Computed values

crystal & space group & case & functional & theoretical energy separation between the highest filled and lowest empty states [eV] \\
\hline
Ga5P2As2Sb & Cm & - & PBE & 0.000 \\
triclinic AlGe$_{10}$Si & P1, triclinic & pair in the close arrangement & r2SCAN+rVV10 & 0.000 \\